adsorbate-free β-Si3N4(0001), C atom (in CH3; bonded to 3 H, and to Si of the surface) of reacted SiMe3(NHSiMe3) (split into C5H16NSi2 (on N and Si) and CH3 (on Si)), coverage 0.67 per nm² | r²SCAN on r²SCAN+rVV10 geometries (remark: the surface is metastable, as it has a lower form; other products may be lower) | initial-state Bader charge of C (no core hole) -0.83 e | net Bader charge of the core-ionized carbon atom, core-hole charge included -1.47 e | core-hole-induced increase in the adsorbate's Bader electron count (overestimates CT) 0.25
tetragonal O2Zr, aluminum replacing zirconium | r²SCAN | Al dopant offset from the lattice site at q = +3 0.45 angstrom